Computed values

TeAsBr (space group P3m1), lattice fixed to that of TeAsI by GW (G0W0@r²SCAN) -> calculated smallest direct gap 1.905 eV
N2SeS2O2 (space group C2/c) by CAM-B3LYP -> calculated smallest direct gap 5.170 eV
1T-HfS2, +2% uniaxial strain parallel to [0001] by HSE12 -> calculated smallest direct gap 3.162 eV, hole conductivity effective mass (directional harmonic mean) 0.365 mₑ
Ba2ScBiO6 (space group Fm-3m) by RS-DDH -> calculated smallest direct gap 3.969 eV
LaYO3 (space group P3m1) by HSE06 -> calculated smallest direct gap 6.010 eV
C8H7NO2 (space group P2_1) by vdW-DF2 -> calculated smallest direct gap 2.564 eV
Rh4Sb4SeS3 (space group R3) by rSCAN -> calculated smallest direct gap 1.333 eV
Sn2Pb2SSe3 (space group P3m1), at 1.5 GPa by GW (G0W0@HSE06) -> calculated smallest direct gap 1.157 eV
Hg3CdS2Se2 (space group Cmm2), lattice fixed to that of Hg3PbS2Se2 by PBEsol (remark: doubtful: the gap is so narrow that the bands may be crossed or inverted) -> calculated smallest direct gap 0.130 eV
K2SnF6 (space group Fm-3m) by HSE06@PBE -> calculated smallest direct gap 7.928 eV
KGaGeO4 (space group I-4) by DD-RSH-CAM -> calculated smallest direct gap 7.841 eV
Zr2Sn3S4Se6 (space group P3m1) by SG4 -> calculated smallest direct gap 0.708 eV
SiSe2 (space group P2_1/c), -3% uniaxial strain parallel to [010] by LDA -> calculated smallest direct gap 2.132 eV
In3Ga2P2Sb3 (space group C2) by evGW0@r²SCAN -> calculated smallest direct gap 0.959 eV
GeSi4C5 (space group P3m1) by evGW@r²SCAN -> calculated smallest direct gap 4.261 eV
WS2 (space group P-6m2), at p = 2 GPa by rev-vdW-DF2 -> calculated smallest direct gap 1.855 eV [experiment: WS2 (P63/mmc) at ambient pressure: smallest direct gap 1.98 eV (300 K, A exciton transition energy, exciton binding not added)]